crystal, symmetry, case, functional, density of electronic states g(E) within roughly 0.4 eV on either side of the Fermi level [states/eV per atom]
tetragonal Cd2Rh, P4/mmm, at a (001) biaxial strain of -0.8%, r2SCAN+rVV10, 0.355
monoclinic AsB2N, Pm, -, DFT (r2SCAN), 0.111